InGa2Sb3 (indium gallium antimonide) (P63mc, hexagonal) was studied in DFT (PBEsol), where its energy of formation equals -0.07 eV per atom.

Within DFT (PBEsol), Mg3Cu6AlGa2 intermetallic (C2/m, monoclinic) is found to have a volume of 13.8 Å³ per atom.

Within mBEEF, ordered Mg0.5Zn0.5S (P3m1, trigonal) (pressurized to 2 GPa) is found to have a volume of 20.7 Å³ per atom.

Pb3Sn3SeS5 (Cm, monoclinic) ((100) biaxial strain, ε = -0.75%) was studied in DFT (r2SCAN), where its lowest optical phonon at the zone centre (negative if imaginary) equals 41.21 cm⁻¹.